Calculated properties

Within r²SCAN+SOC, Ge substituting for Pt in Pt2CuAl (space group P4/mmm) (1 in 16) (remark: doubtful: it includes the strain energy of another functional's geometry) is found to have a substitutional energy of 2.10 eV.
The (0 1 0) surface of monoclinic As1 In5 Sb4 (space group No. 8) (d_slab = 4.6 Å) was studied in MACE-MPA-0+D3(BJ) (machine-learned potential), where its γ_surf equals 0.51 J/m2.